DFT results

Calculations on cubic PtIrSi (#216) with DFT-r2SCAN yield an electronic density of states near the Fermi level (within about 0.2 eV) of 0.279 states/eV per atom and a mean carrier speed at the Fermi energy of 11.04 10⁵ m/s. Calculations on cubic K2TlCrF6 (#225) with DFT-PBEsol yield a total magnetic moment per atom of 0.30 μB per atom. Calculations on rhombohedral Sc2YInO6 (#146) (ε_biax = +0.5% in the (0001) plane) with DFT-r2SCAN yield a ΔE vs. the undeformed cell of 0.576 meV per atom and an average in-plane normal stress (+ tensile, − compressive) of 1.703 GPa. Calculations on B2 CoGa ([110] axis strained uniaxially by -3.6%) with DFT-PBE (remark: without LO-TO splitting) yield a highest Γ-point phonon frequency of 241 cm-1.